Crystal & Symmetry & Method & Enthalpy of formation [eV/atom] \\
\hline
BeSr2S3 & Pnma & HSE & -1.87 \\
FeHfP & Pnma & r²SCAN & -0.95 \\
Sr23CuW7ReO48 & P-1 & r2SCANh & -2.87 \\
MoHg7P13 & P-3 & r2SCAN+rVV10 & 0.11 \\
Al5PdF18 & P-1 & r²SCAN & -3.44 \\
TaZnLaSrO6 & P2_1 & r²SCAN & -3.11 \\
MnCo & Cmmm & r²SCAN & -0.16 \\
NH4AgMg2F6 & I-42m & HSE & -2.12 \\
HfSi2N4 & P-3m1 & r²SCAN & -1.27 \\
Al23Mo5Ti4 & P4/mmm & r²SCAN & -0.35 \\
Ac2O3 & Pbcn & r²SCAN & -3.54 \\
GaInMgS4 & P4_122 & r2SCAN+rVV10 & -1.04 \\